DFT results

r2SCAN gives the (11-20) facet of SrZnSi in P6_3/mmc, no. 194 (film thickness 6.4 Å) a surface energy of 1.12 J/m2. r2SCAN gives the (10-11) facet of Ti3Nb2Al2 in R-3m, no. 166 (film thickness 7.6 Å) a surface energy of 2.34 J/m2. r2SCAN gives the (100) facet of SrPdSi3 in I4mm, no. 107 (film thickness 6.4 Å) a surface energy of 0.91 J/m2. MACE-MPA-0 (machine-learned potential) gives the (100) facet of MgLa2Y in C2/m, no. 12 (film thickness 13.1 Å) a surface energy of 0.71 J/m2.